First-principles data

Lu5 O18 Pb1 Y6 [Pm, monoclinic] by r2SCAN => calculated electronic band gap 0.99 eV
Al1 Co4 Fe3 [Im-3m, cubic] by r2SCAN => density 7.81 g/cm3, energy relative to competing phases 14 meV/atom, cohesive energy 4.86 eV atom⁻¹, N(E_F) 0.20 per eV per atom